Computed values

Task: estimate the result of a mean-field microkinetic model on optB88-vdW//rev-vdW-DF2 (worse than guessing on published processes) for plasma-free ALD of Rh onto Rh(211) from (η5-MeC5H4)Rh(η4-1,3-C6H8) and CH3OH, dosed in that order (doses: 10 Pa for 2 s then 100 Pa for 10 s, with 5 s purges, chd: 1,3-cyclohexadiene) (remark: this model missed its lab check; every site acts as a step edge in the model; the precursor already loosens a ligand as it lands; the model has no sink for the precursor's carbon, so any that stays limits growth; no growth of Rh, with solid C favoured; that may be false, as this functional puts deposition too far uphill; not yet steady; a gap in growth may be false, as a full layer can jam in the model).
Answer: net number of Rh atoms deposited per unit area per cycle at 400 °C 0.00 atoms/nm²